Calculated properties

crystal	space group	method	computed energy band gap [eV]
La2MgS3	#164	HSE06	0.00